{"formula": "monoclinic CaGe2O5", "case": "biaxially strained by +1.2% in the (100) plane", "xc": "DFT (r2SCAN)", "remark": "doubtful", "hole mass (harmonic mean over directions) [m_e]": 2.786}
{"formula": "Cd3HgTe4", "sg": "Fmm2", "xc": "DFT-PBEsol", "remark": "doubtful: it relaxed to a cell whose proportions differ from the given one's by over 8%", "hole mass (harmonic mean over directions) [m_e]": 0.067}
{"formula": "Mn3As2O8", "sg": "P-1, No. 2", "xc": "DFT (r2SCAN)", "remark": "not the ground state", "hole mass (harmonic mean over directions) [m_e]": 1.923, "largest spin moment on one atom [μB]": 4.325}
{"formula": "ZnCN2", "sg": "R-3m, No. 166", "xc": "WC", "remark": "doubtful", "hole mass (harmonic mean over directions) [m_e]": 0.879}
{"formula": "Be2AlGaSi2As6", "sg": "P1", "xc": "DFT-PBEsol", "hole mass (harmonic mean over directions) [m_e]": 0.248}
{"formula": "SO2Cl2", "sg": "Fdd2, No. 43", "case": "P = 1 GPa", "xc": "HLE17", "remark": "doubtful", "hole mass (harmonic mean over directions) [m_e]": 7.716}
{"formula": "Hg2Zn3SSe4", "sg": "R3m, No. 160", "xc": "DFT (r2SCAN)", "hole mass (harmonic mean over directions) [m_e]": 0.165}
{"formula": "K2Ti4O9", "sg": "C2/m, No. 12", "case": "P = 8 GPa", "xc": "DFT (r2SCAN)", "hole mass (harmonic mean over directions) [m_e]": 5.476}